Simulation summary

* Si(111) terminated with one H per outermost Si atom, etch step H(g) → H (on the site's own Si), with the surface's Si-Si (the named bond) parted, which frees SiH2(OH)2 (the first reaction of H• near the Si-Si back bond of (*Si)SiH(OH)2), 1.15 nm² cell: HSE06-D3(BJ)//r2SCAN+rVV10 with a ωB97M-V cluster correction (remark: r2SCAN+rVV10 missed its lab check on barriers; another bond may react more easily; its electronic state is in doubt; semilocal DFT tends to lower or remove radicals' barriers) reverse barrier 1.59 eV
* interface between SiO2 and Si(110), Si dangling bond (backed by three Si, a centre of the Pb family) near the interface, 0.9 Å into the Si from interface 1, total charge 0, reaction: Si• + H2O → Si-OH + H: HSE06 hybrid DFT (remark: one path at one site in one model; the bonds that change differ from those named; the released atom ends up bonded, not free; not checked against measurements) reverse barrier 0.96 eV
* near-interface N-Ga3 dangling bond for HfO2 on GaN(0001), 1.1 Å into the GaN from interface 2, the N face, (000-1), of GaN against HfO2, total charge 0, reaction: N• + H2 → N-H + H: LC-ωPBE (remark: one path at one site in one model; the released atom ends up bonded, not free; may include a change elsewhere in the stack; not checked against measurements) reverse barrier 1.44 eV
* a-SiO2 with 4.1 OH/nm², reaction O-H* + SiMe2(NMe2)2 → O-SiMe2(NMe2)* + HNMe2 (first ligand exchange), 1.45 nm² cell: r2SCAN+rVV10 (remark: this method missed its lab check on barriers; a higher saddle may lie on the way; one patch of a glass that a learned potential made; other bonds change too; the saddle covers only a later part of the step) reverse barrier (from the adsorbed products) 1.07 eV, overall barrier (largest rise from any state to a later one, desorption included) 0.87 eV
* rebonded SB-stepped Si(001)-2×1 surface (otherwise bare), reaction H* + H* → H2(g) (recombinative desorption) at the two atoms of the upper terrace's last dimer (Ge-H and Ge-H), 4.73 nm² cell: RPBE//r2SCAN+rVV10 (remark: r2SCAN+rVV10 missed its lab check on barriers; a structure isn't fully relaxed; the steps were kept buckled, though a level form with spins is lower in some methods) reverse barrier (from the adsorbed products) 0.89 eV
* a Si dangling bond (backed by two Si and one O) near the interface of SiO2 on Si0.75Ge0.25(001) strained to Si, 0.7 Å into the Si0.75Ge0.25 from interface 2, total charge 0, reaction: Si• + H2O → Si-OH + H: HSE06 hybrid DFT (remark: one path at one site in one model; the released atom ends up bonded, not free; an end point may not be fully relaxed; more than one step, with one saddle converged; not checked against measurements) reverse barrier 1.03 eV
* regular O site near the interface between amorphous InGaZn4O7 and amorphous Al2O3 on top of it, 3.7 Å into the amorphous InGaZn4O7 from interface 1, total charge +1, reaction: O-H → H on another O, sought towards the channel's middle: HSE06 hybrid DFT (remark: one path at one site in one model; not checked against measurements) reverse barrier 0.16 eV
* Si3N4(0001) (β phase) covered by NH2 at 6.0 per nm² and NH at 6.0 per nm², etch step (*N)2SiF2 + H(g) → (*N)SiF2• + *NH (H• breaking the Si-N back bond, from the N side; once the site has reacted with 1 HF; the site also has a dative bond to *NH2), 1.50 nm² cell: RPBE//r2SCAN+rVV10 (remark: r2SCAN+rVV10 missed its lab check on barriers; its electronic state is in doubt; semilocal DFT tends to lower or remove radicals' barriers) reverse barrier 0.40 eV
* fluorinated rutile SnO2(110), with 4.7 terminal F and 4.7 bridging F per nm², etch step *SnF + HCl(g) → *SnF-Cl + H (on 1 F) (HCl splitting its H-Cl bond), 1.29 nm² cell: RPBE//r2SCAN+rVV10 (remark: not checked against measurements; other bonds change too; sensitive to the slab's thickness; the product isn't quite the equation's) reverse barrier 0.48 eV
* oxygen vacancy near the a-HfO2/a-InGa3Zn2O8 interface, 0.1 Å into the amorphous HfO2 from interface 2, total charge +2, reaction: H in the O vacancy + H on a nearby anion → the vacancy + H2: HISS (remark: one path at one site in one model; an end point may not be fully relaxed; the end is hardly a minimum; not checked against measurements) reverse barrier 0.01 eV
* bare monoclinic HfO2(001), etch step *HfBr2 + HBr(g) → *HfBr2-Br + H (on 1 O) (HBr splitting its H-Br bond; once the site has reacted with 2 HBr), 1.06 nm² cell: rev-vdW-DF2//r2SCAN+rVV10 (remark: not checked against measurements; other bonds change too; the product isn't quite the equation's; the surface is metastable, as it has a lower form) reverse barrier 0.98 eV
* oxygen vacancy near the a-HfO2/a-In3GaZn2O8 interface, 0.5 Å into the amorphous In3GaZn2O8 from interface 1, total charge +2, reaction: H in the O vacancy + H on a nearby anion → the vacancy + H2: HISS (remark: one path at one site in one model; not checked against measurements) reverse barrier 0.18 eV